Calculated properties

compound & case & functional & remark & result \\
\hline
Ti at the Cu/rock-salt TaN coincidence interface (Cu(111) ∥ TaN(111), Ta-terminated) & areal solute density 1/0.72 nm⁻², commensurate 13:9 surface cells, θ = 13.9°, ε(TaN) = -2.3%, -2.3% & r2SCAN & not checked against measurements; an idealized interface, with no sites tried inside the TaN; the partner has distorted; the conductor would break within itself first & free-surface segregation energy from a substitutional site in bulk Cu (negative if bound) (solute on the TaN fracture surface) -0.42 eV \\
Zn at the Σ9 (114)[1-10] symmetric tilt grain boundary in fcc Cu & one solute atom per 1.08 nm² & r2SCAN & not checked against measurements & free-surface segregation energy from a substitutional site in bulk Cu (negative if bound) (solute left where the cleavage finds it) -0.22 eV \\